DFT-r2SCAN run on InGaZnO4 quenched into the amorphous state at 3 K ps⁻¹, O atom (bonded to 2 In, 1 Ga and 1 Zn; 3.90 Å from the defect) at an O vacancy (charge 0; the missing O was bonded to 2 Ga and 1 Zn; nearest metals Ga at 1.4 Å, Zn at 1.4 Å, Ga at 2.1 Å, Zn at 3.5 Å and Zn at 3.6 Å) (remark: such values missed their lab check; a learned potential made the glass) finished: NQCC C_Q for ¹⁷O = -2.49 MHz, quadrupolar asymmetry parameter ηQ = 0.68